According to PBEsol+DMFT, NbPd4 [I4/m, No. 87] has a largest screened d-shell local moment in the paramagnetic phase of 0.170 μ_B, a highest instantaneous on-site magnetic moment of the d electrons of 1.753 μ_B and a mass enhancement m*/m of 1.107.
At the PBEsol+DMFT level, IrCo4Ni [C2] shows a largest screened d-shell local moment in the paramagnetic phase of 0.768 μ_B, a highest instantaneous on-site magnetic moment of the d electrons of 1.627 μ_B and a mass enhancement m*/m of 1.944.
According to PBEsol+DMFT, NbRu2Al [P4/mmm, No. 123] has a largest screened d-shell local moment in the paramagnetic phase of 0.040 μ_B, a highest instantaneous on-site magnetic moment of the d electrons of 1.675 μ_B and a mass enhancement m*/m of 1.090.
According to PBEsol+DMFT, NbMoN2 [P6_3/mmc, No. 194] has a largest screened d-shell local moment in the paramagnetic phase of 0.096 μ_B, a highest instantaneous on-site magnetic moment of the d electrons of 1.653 μ_B and a mass enhancement m*/m of 1.127.
According to PBEsol+DMFT, K2AlRhSeS3 [Cm, No. 8] (superlattice with 1/1 periodicity) has a largest screened d-shell local moment in the paramagnetic phase of 0.000 μ_B and a highest instantaneous on-site magnetic moment of the d electrons of 1.143 μ_B.
At the PBEsol+DMFT level, IrRhCo8 [P2/m, No. 10] (superlattice with 1/1 periodicity) shows a largest screened d-shell local moment in the paramagnetic phase of 0.739 μ_B, a highest instantaneous on-site magnetic moment of the d electrons of 1.623 μ_B and a mass enhancement m*/m of 1.996.
At the PBEsol+DMFT level, CrFeIrPt [Pmm2] (1 + 1 superlattice) (remark: not the ground state) shows a largest screened d-shell local moment in the paramagnetic phase of 2.786 μ_B and a highest instantaneous on-site magnetic moment of the d electrons of 3.243 μ_B.
At the PBEsol+DMFT level, NbNi2 [Immm, No. 71] shows a largest screened d-shell local moment in the paramagnetic phase of 0.081 μ_B, a highest instantaneous on-site magnetic moment of the d electrons of 1.749 μ_B and a mass enhancement m*/m of 1.308.
At the PBEsol+DMFT level, ordered Zr0.5Ti0.5MnCoGa [P-4m2, No. 115] (superlattice with 2/2 periodicity) shows a largest screened d-shell local moment in the paramagnetic phase of 1.831 μ_B, a highest instantaneous on-site magnetic moment of the d electrons of 2.475 μ_B and a mass enhancement m*/m of 2.240.
According to PBEsol+DMFT, PdPtNi6 [P-3m1, No. 164] (superlattice with 2/2 periodicity) has a largest screened d-shell local moment in the paramagnetic phase of 0.439 μ_B, a highest instantaneous on-site magnetic moment of the d electrons of 1.054 μ_B and a mass enhancement m*/m of 2.393.
At the PBEsol+DMFT level, ZrMnZn3Cu [R3m, No. 160] shows a largest screened d-shell local moment in the paramagnetic phase of 2.487 μ_B and a highest instantaneous on-site magnetic moment of the d electrons of 2.963 μ_B.
According to PBEsol+DMFT, Ba2Mg4CoPt [C2/m, No. 12] (superlattice with 2/2 periodicity) has a largest screened d-shell local moment in the paramagnetic phase of 0.474 μ_B, a highest instantaneous on-site magnetic moment of the d electrons of 1.297 μ_B and a mass enhancement m*/m of 1.374.
According to PBEsol+DMFT, MoTe2F [R-3m] has a largest screened d-shell local moment in the paramagnetic phase of 0.175 μ_B, a highest instantaneous on-site magnetic moment of the d electrons of 1.833 μ_B and a mass enhancement m*/m of 1.113.
According to PBEsol+DMFT, IrRuO4 [P2_1, No. 4] (superlattice with 2/2 periodicity) has a largest screened d-shell local moment in the paramagnetic phase of 0.419 μ_B, a highest instantaneous on-site magnetic moment of the d electrons of 1.595 μ_B and a mass enhancement m*/m of 1.236.
At the PBEsol+DMFT level, ordered MnFe2Sn0.5Si0.5 [P4/mmm, No. 123] (superlattice with 1/1 periodicity) shows a largest screened d-shell local moment in the paramagnetic phase of 3.063 μ_B and a highest instantaneous on-site magnetic moment of the d electrons of 3.314 μ_B.
According to PBEsol+DMFT, K2FeRuO6 [Fm-3m] (1 + 1 superlattice) has a largest screened d-shell local moment in the paramagnetic phase of 3.910 μ_B and a highest instantaneous on-site magnetic moment of the d electrons of 4.066 μ_B.
At the PBEsol+DMFT level, BaNiPdGa [P2/m, No. 10] (superlattice with 1/1 periodicity) shows a largest screened d-shell local moment in the paramagnetic phase of 0.069 μ_B, a highest instantaneous on-site magnetic moment of the d electrons of 0.957 μ_B and a mass enhancement m*/m of 1.183.
According to PBEsol+DMFT, Ga2RuIr [Fm-3m, No. 225] has a largest screened d-shell local moment in the paramagnetic phase of 0.035 μ_B, a highest instantaneous on-site magnetic moment of the d electrons of 1.421 μ_B and a mass enhancement m*/m of 1.085.
At the PBEsol+DMFT level, ordered CoAlSi0.5Ge0.5 [P4/nmm, No. 129] (superlattice with 2/2 periodicity) shows a largest screened d-shell local moment in the paramagnetic phase of 0.227 μ_B, a highest instantaneous on-site magnetic moment of the d electrons of 1.351 μ_B and a mass enhancement m*/m of 1.371.
At the PBEsol+DMFT level, WPd4 [I4/m, No. 87] shows a largest screened d-shell local moment in the paramagnetic phase of 0.023 μ_B, a highest instantaneous on-site magnetic moment of the d electrons of 0.769 μ_B and a mass enhancement m*/m of 1.028.
At the PBEsol+DMFT level, Zr2Mn2Zn6CuHg [R3m, No. 160] (superlattice with 2/2 periodicity) shows a largest screened d-shell local moment in the paramagnetic phase of 2.437 μ_B and a highest instantaneous on-site magnetic moment of the d electrons of 2.956 μ_B.
According to PBEsol+DMFT, MnCoPtAl [F-43m] has a largest screened d-shell local moment in the paramagnetic phase of 3.648 μ_B and a highest instantaneous on-site magnetic moment of the d electrons of 3.788 μ_B.
According to PBEsol+DMFT, TiZnMg2 [P4/mmm, No. 123] has a largest screened d-shell local moment in the paramagnetic phase of 0.928 μ_B, a highest instantaneous on-site magnetic moment of the d electrons of 2.034 μ_B and a mass enhancement m*/m of 1.759.
At the PBEsol+DMFT level, NbSeS [R3m, No. 160] (superlattice with 1/1 periodicity) shows a largest screened d-shell local moment in the paramagnetic phase of 0.263 μ_B, a highest instantaneous on-site magnetic moment of the d electrons of 1.702 μ_B and a mass enhancement m*/m of 1.185.